DFT results

- Si3GeC2O2S2 in #1: GGA-PBE (remark: doubtful) hole mass (harmonic mean over directions) 2.553 m_e
- SrTiO3 in #160, Fe on the Ti site, 1/7 substitution: GGA-PBE lattice constant a 5.562 Å, lattice constant c 6.843 Å, mean distance from the doped site to its 6 nearest neighbours 1.956 Å, change in volume per atom -0.696 %
- LiCuS in #131: PET-OMat-S (machine-learned potential) lowest optical phonon at the zone centre (negative if imaginary) 45.31 cm⁻¹
- MgZn2Te3(100) in #44, 6.5 Å thick film: r²SCAN ionization potential 5.6 eV
- 8H-ZnS, Se on the S site (site 4 of 4), 1/24 substitution: GGA-PBE computed widest gap near the Fermi level 1.936 eV, computed gap between filled and empty levels 1.936 eV [experimental value: undoped ZnS (8H, P63mc): band gap 3.83 eV]
- Zr2NC in R-3m, (11-20) surface, 9.8 Å film: GGA-PBEsol density of states within about 0.2 eV of the Fermi level 0.397 states/eV per atom
- CdHgSSe in R3m, (11-20) surface, 8.6 Å film: LDA electron affinity 5.0 eV
- GaAlP2 in #156, Si on the P site (next to 3 Al and 1 Ga), 1/18 substitution: MACE-MPA-0 (machine-learned potential) substitution energy 1.7 eV
- Sc2AlN3 in Immm: PET-OMat-S (machine-learned potential) shear modulus (Hill average) 146.5 GPa, Young's modulus (Hill average) 356.3 GPa
- InBPAs in #156, neutral antisite As on the P sublattice, calculated in a cell of 36 atoms: GGA-PBEsol density of states within about 0.4 eV of the Fermi level 0.112 states/eV per atom
- Ag(111), 7.2 Å thick film: revPBE (remark: doubtful: it includes the strain energy of another functional's geometry) surface energy 0.6 J/m² [experimental value: Ag (Fm-3m): mean surface energy 1.1 J/m² (at the melting point)]
- LaVN2F2 in #74: PET-MAD-S 1.6 (machine-learned potential) lowest optical phonon at the zone centre (negative if imaginary) 52.77 cm⁻¹
- WSeTe in #186, 2D form, 2L: rev-vdW-DF2 computed smallest direct gap 0.856 eV
- NbS2 in #194, 2D form, 3L: PBE+D3(BJ) density of states within about 0.2 eV of the Fermi level 0.837 states/eV per atom
- Ba2SrTi3O9 in #99, neutral Ti vacancy defect (site 3 of 3), calculated in a cell of 30 atoms: GGA-PBEsol (remark: doubtful: the moment doesn't fit the electron count, so bands are partly filled on this k-mesh) net spin moment of the cell 3.729 μB, largest spin moment on one atom 0.441 μB
- scheelite-type LuVO4 in I41/a, (001) surface, 8.2 Å film: GGA-PBE ionization potential 7.4 eV